formula, system, theory, remark, log10 of the uptake rate on W(110) over that on Si3N4 (150 °C), log10 of the uptake rate on W(110) over that on Si3N4 (250 °C), log10 of the uptake rate on W(110) over that on Si3N4 (350 °C)
"clean W(110) vs. a-Si₃N₄, σ(NH₂) = 4.3 nm⁻², σ(NH) = 4.3 nm⁻²", "initial uptake of tetrakis(dimethylamido)hafnium after the inhibitor iodoethane (100 Pa; a layer with a one-molecule gap in each cell wherever it stays), under 10 Pa of precursor", transition-state theory on r2SCAN+rVV10 (no better than guessing on published processes), "this method missed its lab check on sticking probabilities; first steps on ideal surfaces, not a film's selectivity; one patch of a glass that a learned potential made; the slab has a lower form; this approach missed its lab check on selectivity; uptake on W(110) may be too high", -5.1, -4.5, -3.8